{"compound": "M'-yttrium tantalate", "method": "DFT-r2SCAN", "average nearest-neighbor distance around Y (CN = 8) [Å]": 2.373}